Computed values

| Compound | Space group | System | Functional | Remark | Result |
|---|---|---|---|---|---|
| Ga1 Mg1 Sc1 Se2 Te2 | C2 | - | PET-MAD-S 1.6 (machine-learned potential) | without LO-TO splitting | highest Γ-point phonon frequency 278 cm-1 |
| Cd$_2$S$_3$Se$_3$Zn$_4$ | P3m1 | - | r2SCAN | - | formation energy -0.83 eV/atom |
| Cs$_2$HgNa$_2$Sb$_2$ | R-3m | - | PET-OMat-S+D3(BJ) (machine-learned potential) | without LO-TO splitting | highest Γ-point phonon frequency 192 cm-1 |
| MoN$_4$W$_3$ | Pm | - | LDA | - | DOS within ~0.2 eV of E$_F$ 0.680 states/eV per atom |
| FGdO | R-3m | - | MACE-MPA-0+D3(BJ) (machine-learned potential) | - | wavenumber of the lowest-lying optical phonon at the Brillouin zone centre (negative if imaginary) 97.94 cm-1 |
| As$_4$Cd$_4$CsK$_2$Rb | C2/m | - | HSE12 | - | volume 32.1 Å³/atom |
| Hf$_2$O$_7$Y$_2$ pyrochlore | - | - | r2SCAN+D3(BJ) | - | wavenumber of the lowest-lying optical phonon at the Brillouin zone centre (negative if imaginary) 56.60 cm-1; direction-averaged optical dielectric constant 4.204; long-wavelength refractive index n$_∞$ averaged over polarisation directions 2.050; birefringence (n$_e$ − n$_o$) 0.000 |
| ZrSnSSe3 | P3m1 | at 0.5 GPa | HSE06+D3 | - | calculated band gap E$_g$ 1.29 eV |